## pristine (111) facet of Al, ordered monolayer of the amine C12H27N (R-NH2 → RNH2*, R = dodecyl), 4.84 molecules per nm², 1 per cell
rev-vdW-DF2 results
number of tail bonds in the gauche conformation: 0 per cell
mean number of adsorbate–substrate bonds: 1 per molecule
bond distance between the adsorbate N and the surface Al: 2.15 Å